Calculated properties

DFT-r2SCAN predicts that Sc8MgC4 (C2/m) has a cell volume per atom of 17.7 A^3/atom.